Computed values

When CaHgP (calcium mercury phosphide) (space group P$\bar{6}$2m, no. 189) is calculated with GGA-PBE, the density of states within about 0.2 eV of the Fermi level is 0.394 states/eV per atom.